Simulation summary

formula	system	theory	isotropic ¹³C hyperfine coupling constant [MHz]	dipolar ¹³C hyperfine coupling constant T (A∥ = a$_{iso}$ + 2T) [MHz]	net spin within the atom's Voronoi cell [electrons]	PAW-sphere s spin population of the atom [electrons]	l = 1 component of the spin population in the atom's PAW sphere [electrons]
4H-silicon carbide	Tc$_\text{Si}$ defect, 4H polytype, charge 0, spin 1/2, on the quasi-cubic site of Si, about C1 symmetry, nucleus: C with 3 Si at 1.87 to 1.89 Å and 1 Tc at 1.97 Å, 1.97 Å from the atom with the most spin, mean of 2 alike	HSE06 hybrid DFT	-13.7	2.09	0.013	-0.002	-0.005